Calculated properties

When rhombohedral O6TeW [#155] ((2+2) SL) is calculated with r2SCAN meta-GGA, the electron band mass is 0.51 mₑ.